Simulation summary

As measured, La2O3 (P-3m1) has a band gap of 6.0 eV. According to rSCAN, hexagonal La2O3 (P-3m1) has a computed band gap of 4.22 eV.

According to HSE06, layered perovskite LiLaTiO4 has a computed band gap of 3.92 eV.

According to HSE06, Sc2Al3B3N8 (Pm) (at 8 GPa) has a computed band gap of 3.42 eV.

According to PBE+D3(BJ), Au2BrCl (I41md) has a computed band gap of 1.60 eV.